Calculated properties

1. tetragonal RbNbAsO5Cl (P4/nmm, tetragonal), point defect Ta_{Nb}, 1 in every 4 substituted: HSE lattice constant a 6.677 Å, lattice constant c 7.905 Å, mean distance from the doped site to its nearest neighbour 1.719 Å, change in volume per atom -0.072 %
2. Ir2CoZn intermetallic, film with its surfaces parallel to the (110) planes, ~8 Å thick: GGA-PBEsol lattice constant a 3.808 Å, lattice constant b 7.121 Å, mean distance to the nearest neighbour 2.511 Å, height between the outermost atoms 5.990 Å
3. monoclinic Ba2GeSe4 (P21/m, monoclinic), point defect Pb_{Ge}, 1 in every 4 substituted: r²SCAN lattice constant a 7.240 Å, lattice constant b 7.185 Å, lattice constant c 9.158 Å, mean distance from the doped site to its 4 nearest neighbours 2.596 Å, change in volume per atom 2.275 %
4. clinopyroxene MgGeO3 (C2/c), Au substituting for Mg (site 1 of 2), 1 in 8: r²SCAN lattice constant a 9.693 Å, lattice constant b 9.149 Å, lattice constant c 5.171 Å, mean distance from the doped site to its 6 nearest neighbours 2.286 Å, change in volume per atom 3.403 %
5. trigonal platinum triiodide (P321, trigonal): GGA-PBEsol lattice constant a 6.870 Å, lattice constant c 9.689 Å, density 7.242 g/cm³, mean distance to the nearest neighbour 2.707 Å, mean distance from Pt to its 6 nearest neighbours 2.729 Å [measured: PtI3 (phase not stated): density 7.414 g/cm³ (298 K)]
6. Li2Ag2TiS4 (I-42m): HSE lattice constant a 5.955 Å, lattice constant c 10.85 Å
7. monoclinic In2SbSe (C2/m, monoclinic): GGA-PBEsol lattice constant a 5.938 Å, lattice constant b 5.943 Å, lattice constant c 5.859 Å, density 6.913 g/cm³, mean distance to the nearest neighbour 2.930 Å, mean distance from Sb to its 6 nearest neighbours 2.957 Å
8. monoclinic Sc6Cu2O (scandium copper oxide) (P21/c, monoclinic): r²SCAN lattice constant a 6.020 Å, lattice constant b 6.214 Å, lattice constant c 10.58 Å
9. Sn3PtS5Se3 (P3m1), Al substituting for Sn (site 2 of 3), 1 in 9: r²SCAN+D3(BJ) lattice constant a 3.686 Å, lattice constant c 22.75 Å, mean distance from the doped site to its 6 nearest neighbours 2.457 Å, change in volume per atom -3.737 %
10. Ti4Ta3NbC8 (C2/m): r²SCAN lattice constant a 20.36 Å, lattice constant b 3.115 Å, lattice constant c 5.399 Å, β of the conventional cell 95.05 °
11. orthorhombic Na2PbI4 (sodium lead iodide) (Cmmm, orthorhombic), point defect Ga_{Pb}, 1 in every 4 substituted: r²SCAN lattice constant a 9.133 Å, lattice constant b 12.95 Å, lattice constant c 4.555 Å, mean distance from the doped site to its 6 nearest neighbours 3.022 Å, change in volume per atom -1.628 %
12. hexagonal LaRh6Si3Sb (P-6m2, hexagonal), point defect Al_{Si}, 1 in every 9 substituted: r²SCAN lattice constant a 7.209 Å, lattice constant c 3.871 Å, mean distance from the doped site to its 10 nearest neighbours 2.735 Å, change in volume per atom 0.448 %